Calculated properties

triclinic C30H20 in P-1, No. 2, at a pressure of 1 GPa / r2SCAN+D4 (remark: doubtful: the cell isn't fully relaxed) / harmonic mean of the directional hole effective masses: 6.433 m₀